r2SCAN+rVV10 run on Hf(NMe2)4 adsorbed on a free monolayer of WS2, undissociated, 0.72 molecules/nm² finished: Bader net charge on the adsorbed molecule or its fragments = 0.03 e, ΔE_vac on adsorption = -0.15 eV
rev-vdW-DF2 run on CH3CH(CH2)NC(CH3)NCH(CH3)CH3 on Al-terminated θ-CuAl2(001) finished: net adsorbate charge (Bader partitioning of the electron density) = -1.68 e, ΔWF on adsorption, 1.83 nm² per adsorbate = -0.61 eV, highest-frequency harmonic mode of the adsorbate = 3144 cm⁻¹
rev-vdW-DF2 run on Mo((CH3)3CN) adsorbed on Si-terminated tetragonal MoSi2(112) finished: net adsorbate charge (Bader partitioning of the electron density) = -0.64 e, ΔWF on adsorption, 1.24 nm² per adsorbate = -0.51 eV, highest-frequency harmonic mode of the adsorbate = 3015 cm⁻¹
r2SCAN+rVV10 run on Zr(OtBu)4 adsorbed on hydroxylated α-Al2O3(0001), with 15.3 bridging OH per nm², coverage 0.73 per nm², intact finished: Bader net charge on the adsorbed molecule or its fragments = 0.01 e, ΔE_vac on adsorption = -0.10 eV
rev-vdW-DF2 run on IrH(CO)3 adsorbed on Ir(111) finished: net adsorbate charge (Bader partitioning of the electron density) = -0.04 e, ΔWF on adsorption, 1.03 nm² per adsorbate = 0.00 eV, highest-frequency harmonic mode of the adsorbate = 2053 cm⁻¹
rev-vdW-DF2 run on BH2 adsorbed on Mo(110) precovered with 5.3 Cl per nm², 1.12 nm² cell (remark: the layer rearranges into a higher form than its reference, and a lower one may exist) finished: net adsorbate charge (Bader partitioning of the electron density) = -0.63 e, work function shift upon adsorption = 0.17 eV, highest-frequency harmonic mode of the adsorbate = 2503 cm⁻¹
r2SCAN+rVV10 run on atomic F adsorbed on bare bixbyite In2O3(111), adsorbate surface density 0.56 × 10¹⁸ m⁻² finished: Bader net charge on the adsorbed molecule or its fragments = -0.79 e, ΔE_vac on adsorption = 0.09 eV, absolute Hirshfeld spin moment of the adsorbate = 0.00 μB
r2SCAN+rVV10 run on ClF3 on freestanding 1L-MoS2, undissociated, 0.72 molecules/nm² finished: Bader net charge on the adsorbed molecule or its fragments = -0.15 e, ΔE_vac on adsorption = 0.41 eV
rev-vdW-DF2 run on CH3C(CH2)(CH3)N adsorbate on an ε-TaN(10-11) slab with N termination finished: net adsorbate charge (Bader partitioning of the electron density) = -1.46 e, ΔWF on adsorption, 1.12 nm² per adsorbate = -0.10 eV, highest-frequency harmonic mode of the adsorbate = 3029 cm⁻¹
r2SCAN+rVV10 run on MoF6 over W(110) half covered by a (2×1) O adlayer in threefold hollows, undissociated, 0.88 molecules/nm² (remark: at best metastable, as a reacted form is lower in r2SCAN+rVV10) finished: Bader net charge on the adsorbed molecule or its fragments = -0.93 e, Δφ upon adsorption = 0.82 eV, absolute Hirshfeld spin moment of the adsorbate = 1.16 μB
rev-vdW-DF2 run on acac adsorbed on Ru(0001), acac: acetylacetonate finished: net adsorbate charge (Bader partitioning of the electron density) = -1.05 e, ΔWF on adsorption, 1.02 nm² per adsorbate = -0.77 eV, highest-frequency harmonic mode of the adsorbate = 3060 cm⁻¹
rev-vdW-DF2 run on Ti(cyclo[CCHCHCHCHCH]) adsorbed on Al-terminated Al3Ti(110) finished: net adsorbate charge (Bader partitioning of the electron density) = -0.29 e, ΔWF on adsorption, 1.4 nm² per adsorbate = -0.35 eV, highest-frequency harmonic mode of the adsorbate = 3115 cm⁻¹